Calculated properties

GeSi3 (R3m), -2.4% biaxial strain in the (0001) plane by GFN1-xTB (tight binding) -> minimum optical phonon frequency ω_min at the Γ point (imaginary modes negative) 77.50 cm^-1
hexagonal GaTe by DFT (LDA) -> minimum optical phonon frequency ω_min at the Γ point (imaginary modes negative) 18.46 cm^-1
antifluorite Li2Te (Fm-3m) by DFT (r2SCAN) -> minimum optical phonon frequency ω_min at the Γ point (imaginary modes negative) 251.2 cm^-1, average high-frequency dielectric constant 4.559, n_avg (long-wavelength limit, mean over directions) 2.135, birefringence (ne − no) 0.000
TaCoAl4 (R-3m) by PET-OMat-S (machine-learned potential) -> minimum optical phonon frequency ω_min at the Γ point (imaginary modes negative) 135.0 cm^-1